Calculated properties

When La$_2$NiO$_4$ (No. 69) is calculated with DFT (PBE) (remark: doubtful), the orientationally averaged effective hole mass (harmonic average) is 0.530 m₀. When Pb6SSe4Te (P-6m2) is calculated with DFT-LDA, the orientationally averaged effective hole mass (harmonic average) is 0.357 m₀.